First-principles data

At the DFT-r2SCAN level, HfP (Fm$\bar{3}$m, No. 225) shows a formation energy of -1.36 eV/atom. According to DFT-r2SCAN, LiHfPd (P4/nmm, No. 129) has a formation energy of -0.49 eV/atom. According to DFT-r2SCAN, ScTi$_{4}$S$_{8}$ (R$\bar{3}$m, No. 166) has a formation energy of -1.71 eV/atom. According to r2SCAN+rVV10, Zr$_{4}$Pt$_{2}$N (Fd$\bar{3}$m, No. 227) has a formation energy of -1.33 eV/atom.